Q: What does r2SCAN give for SrZrNi2As2 (strontium zirconium nickel arsenide) in P6_3/mmc, hexagonal?
A: The formation energy is -0.95 eV/atom.

Task: estimate the HSE06 result for chalcopyrite magnesium germanium arsenide.
Answer: formation energy -0.34 eV/atom

Task: estimate the r2SCAN result for RuPS in P2_1/c, monoclinic.
Answer: formation energy -0.78 eV/atom

Q: What does r2SCAN+rVV10 give for ordered Mg0.25Zn0.75Te in P-4m2, tetragonal?
A: The formation energy is -0.65 eV/atom.

Task: estimate the r2SCAN+rVV10 result for ordered ZnTe0.25S0.75 in P-43m, cubic.
Answer: formation energy -0.81 eV/atom

Q: What does HSE06 give for La2Ce2O7 in Fd-3m?
A: The formation energy is -3.49 eV/atom.

Q: What does r2SCAN+U give for MgMn3O4 (magnesium manganese oxide) in Pm-3m, cubic?
A: The formation energy is -2.21 eV/atom.

Q: What does r2SCAN give for Bi2FeGaO6 (bismuth iron gallium oxide) in P1, triclinic?
A: The formation energy is -1.57 eV/atom.

Task: estimate the r2SCAN+rVV10 result for LaBiSb (lanthanum bismuth antimonide) in P4/nmm, tetragonal.
Answer: formation energy -0.82 eV/atom

Task: estimate the r2SCAN result for NaZr4Se8 in R-3m.
Answer: formation energy -1.59 eV/atom

Task: estimate the r2SCAN+rVV10 result for La5Ge3N in P6_3/mcm, hexagonal.
Answer: formation energy -1.09 eV/atom

Task: estimate the r2SCAN+U result for ErFe3(BO3)4 in R32.
Answer: formation energy -2.50 eV/atom

Q: What does r2SCAN give for La2PtSi in Amm2?
A: The formation energy is -1.02 eV/atom.

Task: estimate the r2SCAN result for AgGaO2 (silver gallium oxide) in I-42d, tetragonal.
Answer: formation energy -1.33 eV/atom

Task: estimate the r2SCAN result for Pr5Si3 (praseodymium silicide) in I4/mcm, tetragonal.
Answer: formation energy -0.65 eV/atom

Task: estimate the r2SCAN+rVV10 result for zinc-blende beryllium polonide.
Answer: formation energy -0.12 eV/atom